Simulation summary

Formula & Space group & System & Method & Remark & Result \\
\hline
TiSiC₂ & R3m & (0001) plane strained biaxially by +2%, remaining dimensions unchanged & PBEsol & doubtful & mean high-frequency relative permittivity 13.98; n_avg (long-wavelength limit, mean over directions) 3.739 \\
TlPF6 & R-3 & on the lattice of TlAsF6 & LDA & - & mean high-frequency relative permittivity 2.256; n_avg (long-wavelength limit, mean over directions) 1.502; birefringence (n_e − n_o) 0.033 \\
Mg5AsP7 & Cm & - & PBEsol & doubtful & mean high-frequency relative permittivity 13.60; n_avg (long-wavelength limit, mean over directions) 3.688 \\
FrCs3CuBr3 & Amm2 & - & PBEsol & - & mean high-frequency relative permittivity 3.126; n_avg (long-wavelength limit, mean over directions) 1.768 \\
TiZr₂Zn₃N₆ & P31m & - & PBEsol+U & - & mean high-frequency relative permittivity 9.373; n_avg (long-wavelength limit, mean over directions) 3.062; birefringence (n_e − n_o) -0.436 \\
GaAlInB2N5 & Cm & -2.4% biaxial strain in the (001) plane, other dimensions held & r²SCAN+D3(BJ) & - & mean high-frequency relative permittivity 5.396; n_avg (long-wavelength limit, mean over directions) 2.323 \\
Zn₂CdMgTe₂Se₂ & C2 & - & PBEsol & doubtful & mean high-frequency relative permittivity 7.471; n_avg (long-wavelength limit, mean over directions) 2.733 \\
AuKCsP & P2₁/m & - & r²SCAN+D3(BJ)-ATM & doubtful & mean high-frequency relative permittivity 6.260; n_avg (long-wavelength limit, mean over directions) 2.502 \\
Pb2CdS2Se & Cm & +3% biaxial strain in the (001) plane & PBEsol & doubtful & mean high-frequency relative permittivity 13.71; n_avg (long-wavelength limit, mean over directions) 3.702 \\
RbCs₃As₄H₄ & P1 & - & PBEsol & doubtful: it relaxed to a cell whose proportions differ from the given one's by over 8% & mean high-frequency relative permittivity 5.328; n_avg (long-wavelength limit, mean over directions) 2.308 \\
InGa2AlSb4 & Cm & - & r2SCAN & doubtful & mean high-frequency relative permittivity 13.96; n_avg (long-wavelength limit, mean over directions) 3.736 \\
HgCd₂AsI₃ & Pm & - & r2SCAN & doubtful & mean high-frequency relative permittivity 5.843; n_avg (long-wavelength limit, mean over directions) 2.417 \\
Na₃H₂F & I4/mmm & - & r²SCAN+D3(BJ)-ATM & - & mean high-frequency relative permittivity 2.456; n_avg (long-wavelength limit, mean over directions) 1.567; birefringence (n_e − n_o) -0.026 \\
HfGeO4 & I41/a & - & r2SCAN & - & mean high-frequency relative permittivity 4.338; n_avg (long-wavelength limit, mean over directions) 2.083; birefringence (n_e − n_o) -0.059 \\
Ca₄Li₂PNSe₂ & I4/mmm & - & r²SCAN+D3(BJ)-ATM & - & mean high-frequency relative permittivity 6.026; n_avg (long-wavelength limit, mean over directions) 2.455 \\
TiPbAg₂S₂Se₂ & C2 & - & r2SCAN & doubtful & mean high-frequency relative permittivity 9.718; n_avg (long-wavelength limit, mean over directions) 3.117 \\